First-principles data

Ir<sub>2</sub>ZnSe<sub>4</sub> [Fd-3m] / r2SCAN / total magnetic moment per atom 0.0 Bohr magnetons per atom